First-principles data

[r²SCAN+D3(BJ)] Bi4S3SeTe2 (R3m): D_calc = 7.189 g/cc, average nearest-neighbour interatomic distance = 2.894 Å, lattice parameter along the a axis = 4.162 Å, c lattice constant = 58.49 Å, mean first-shell distance ⟨R⟩ for the Bi site = 2.943 Å
[r2SCAN] ZnPb3S2Se2 (Pmm2): D_calc = 7.152 g/cc, average nearest-neighbour interatomic distance = 2.788 Å, lattice parameter along the a axis = 4.103 Å, b = 5.937 Å, c lattice constant = 8.665 Å, avg. NN distance at the Zn site (6 neighbors) = 2.901 Å
[r2SCAN] Ta2O5 (C2/m), 3 GPa: D_calc = 7.941 g/cc, average nearest-neighbour interatomic distance = 1.910 Å, minimum first-shell distance around O = 1.891 Å, longest center-to-vertex distance in the O coordination polyhedron = 2.060 Å, ΔV/V_0 = -24.63 % [measured: Ta2O5 (phase not stated) at ambient pressure: density 8.2 g/cm³ (given as specific gravity)]
[r2SCAN] PdAl2 (Fm-3m), +3.6% biaxial strain parallel to (001): D_calc = 5.023 g/cc, average nearest-neighbour interatomic distance = 2.585 Å, minimum first-shell distance around Pd = 2.585 Å, longest center-to-vertex distance in the Pd coordination polyhedron = 2.585 Å, (001) out-of-plane strain = -3.901 %
[r2SCAN] Ta2V3 (Fmmm): D_calc = 11.20 g/cc, average nearest-neighbour interatomic distance = 2.555 Å, lattice parameter along the a axis = 3.173 Å, b = 4.544 Å, c lattice constant = 21.17 Å, avg. NN distance at the V site (8 neighbors) = 2.655 Å
[HSE06] CsRbGeBrCl3 (Imm2): D_calc = 3.211 g/cc, average nearest-neighbour interatomic distance = 2.858 Å, lattice parameter along the a axis = 5.283 Å, b = 5.489 Å, c lattice constant = 17.02 Å, average Br nearest-neighbor distance = 2.744 Å
[PBEsol] SiO2 (I-4): D_calc = 2.057 g/cc, average nearest-neighbour interatomic distance = 1.617 Å, lattice parameter along the a axis = 8.780 Å, c lattice constant = 5.035 Å, average distance from Si to its 4 nearest neighbors = 1.619 Å [measured: SiO2 (amorphous, fused silica): density 2.21 g/cm³ (298 K)]
[PBEsol] EuCuCoP2 (I-4m2): D_calc = 7.756 g/cc, average nearest-neighbour interatomic distance = 2.422 Å, lattice parameter along the a axis = 3.867 Å, c lattice constant = 9.633 Å, avg. NN distance at the Cu site (4 neighbors) = 2.282 Å
[r²SCAN+D3(BJ)] Na2Bi2O2SSe (P4mm): D_calc = 6.705 g/cc, average nearest-neighbour interatomic distance = 2.523 Å, lattice parameter along the a axis = 4.017 Å, c lattice constant = 9.314 Å, avg. NN distance at the Na site (8 neighbors) = 2.790 Å
[r2SCAN] ordered MgTe0.75Se0.25 (Pm-3m): D_calc = 4.662 g/cc, average nearest-neighbour interatomic distance = 2.920 Å, lattice parameter along the a axis = 5.839 Å, average distance from Se to its 6 nearest neighbors = 2.920 Å, average distance from Te to its 6 nearest neighbors = 2.920 Å
[r2SCAN] Ga4AlN2As3 (R3m): D_calc = 5.179 g/cc, average nearest-neighbour interatomic distance = 2.145 Å, lattice parameter along the a axis = 3.693 Å, c lattice constant = 45.49 Å, avg. NN distance at the As site (4 neighbors) = 2.374 Å
[r2SCAN] NbNi3 (Pm-3m): D_calc = 9.179 g/cc, average nearest-neighbour interatomic distance = 2.582 Å, lattice parameter along the a axis = 3.651 Å, avg. NN distance at the Ni site (12 neighbors) = 2.582 Å
[r2SCAN] BaVNiSb2 (I-4m2): D_calc = 6.397 g/cc, average nearest-neighbour interatomic distance = 2.812 Å, lattice parameter along the a axis = 4.311 Å, c lattice constant = 13.70 Å, avg. NN distance at the Sb site (4 neighbors) = 2.610 Å
[r2SCAN] Sc6N3S2O (C2/m): D_calc = 4.065 g/cc, average nearest-neighbour interatomic distance = 2.282 Å, lattice parameter along the a axis = 5.760 Å, b = 9.955 Å, c lattice constant = 5.896 Å, β (conventional cell) = 108.8 deg
[r2SCAN] Y4PdZn (P4/mmm): D_calc = 5.563 g/cc, average nearest-neighbour interatomic distance = 3.039 Å, lattice parameter along the a axis = 3.560 Å, c lattice constant = 12.42 Å, avg. NN distance at the Pd site (8 neighbors) = 3.020 Å
[r2SCAN] TaNiP (P63/mmc): D_calc = 11.32 g/cc, average nearest-neighbour interatomic distance = 2.309 Å, lattice parameter along the a axis = 3.642 Å, c lattice constant = 6.909 Å, avg. NN distance at the Ta site (12 neighbors) = 2.721 Å
[r2SCAN] CaAuSi (P-6m2): D_calc = 6.862 g/cc, average nearest-neighbour interatomic distance = 2.722 Å, lattice parameter along the a axis = 4.311 Å, c lattice constant = 3.986 Å, avg. NN distance at the Ca site (12 neighbors) = 3.189 Å
[r2SCAN] KAg2BiCl6 (R-3): D_calc = 3.633 g/cc, average nearest-neighbour interatomic distance = 2.763 Å, lattice parameter along the a axis = 6.938 Å, c lattice constant = 22.25 Å, average distance from Ag to its 3 nearest neighbors = 2.717 Å
[r2SCAN] GeN (Pnnm): D_calc = 4.929 g/cc, average nearest-neighbour interatomic distance = 1.842 Å, lattice parameter along the a axis = 4.946 Å, b = 7.706 Å, c lattice constant = 3.063 Å, avg. NN distance at the Ge site (4 neighbors) = 2.002 Å
[r2SCAN] Ti6PdSn2 (P-62m): D_calc = 6.458 g/cc, average nearest-neighbour interatomic distance = 2.717 Å, lattice parameter along the a axis = 7.575 Å, c lattice constant = 3.265 Å, avg. NN distance at the Pd site (6 neighbors) = 2.553 Å
[r2SCAN] Al4B2As3Sb3 (P3m1): D_calc = 4.314 g/cc, average nearest-neighbour interatomic distance = 2.378 Å, lattice parameter along the a axis = 4.004 Å, avg. NN distance at the Al site (4 neighbors) = 2.539 Å
[r2SCAN] Y2SiAlC (P4/mmm): D_calc = 4.294 g/cc, average nearest-neighbour interatomic distance = 2.396 Å, lattice parameter along the a axis = 4.911 Å, c lattice constant = 3.927 Å, avg. NN distance at the Si site (22 neighbors) = 3.582 Å
[r2SCAN] zinc-blende HgTe, -1.2% biaxial strain parallel to (001): D_calc = 7.717 g/cc, average nearest-neighbour interatomic distance = 2.842 Å, minimum first-shell distance around Te = 2.842 Å, longest center-to-vertex distance in the Te coordination polyhedron = 2.842 Å, (001) out-of-plane strain = 1.655 % [measured: unstrained HgTe (F-43m): density 8.1 g/cm³]
[PBEsol] MgBr2 (I-42d): D_calc = 3.054 g/cc, average nearest-neighbour interatomic distance = 2.507 Å, lattice parameter along the a axis = 6.037 Å, c lattice constant = 10.99 Å, avg. NN distance at the Br site (2 neighbors) = 2.507 Å [measured: MgBr2 (P-3m1): density 3.7 g/cm³ (298 K)]
[r2SCAN] LaPdP (P-6m2): D_calc = 7.222 g/cc, average nearest-neighbour interatomic distance = 2.701 Å, lattice parameter along the a axis = 4.262 Å, c lattice constant = 4.038 Å, avg. NN distance at the Pd site (3 neighbors) = 2.461 Å
[r2SCAN] Mg4InSn (P4/mmm): D_calc = 3.550 g/cc, average nearest-neighbour interatomic distance = 2.924 Å, lattice parameter along the a axis = 4.761 Å, c lattice constant = 6.826 Å, avg. NN distance at the In site (8 neighbors) = 2.921 Å
[r2SCAN] MgLaAl2 (P4/mmm): D_calc = 3.804 g/cc, average nearest-neighbour interatomic distance = 3.217 Å, lattice parameter along the a axis = 4.582 Å, c lattice constant = 4.516 Å, avg. NN distance at the Al site (12 neighbors) = 3.224 Å
[PBEsol] In6As2PSb3 (C2/m): D_calc = 6.953 g/cc, average nearest-neighbour interatomic distance = 2.823 Å, lattice parameter along the a axis = 6.962 Å, b = 12.05 Å, c lattice constant = 7.405 Å, β (conventional cell) = 108.2 deg
[r2SCAN] ScPt2In (P4/mmm): D_calc = 12.94 g/cc, average nearest-neighbour interatomic distance = 2.853 Å, lattice parameter along the a axis = 3.456 Å, c lattice constant = 5.911 Å, avg. NN distance at the In site (10 neighbors) = 2.880 Å
[r2SCAN] LaZnGa (Ima2): D_calc = 6.730 g/cc, average nearest-neighbour interatomic distance = 2.794 Å, lattice parameter along the a axis = 4.635 Å, b = 7.593 Å, c lattice constant = 7.684 Å, avg. NN distance at the Ga site (4 neighbors) = 2.746 Å
[HSE06] CsNbO3 (P4mm): D_calc = 5.031 g/cc, average nearest-neighbour interatomic distance = 2.108 Å, lattice parameter along the a axis = 3.811 Å, c lattice constant = 6.221 Å, avg. NN distance at the Cs site (8 neighbors) = 3.098 Å
[r2SCAN] B2 ZrCo (Pm-3m) (remark: not the ground state): D_calc = 7.542 g/cc, average nearest-neighbour interatomic distance = 2.779 Å, lattice parameter along the a axis = 3.209 Å, avg. NN distance at the Zr site (8 neighbors) = 2.779 Å [measured: density 7.7 g/cm³, a = 3.181 Å (CsCl type)]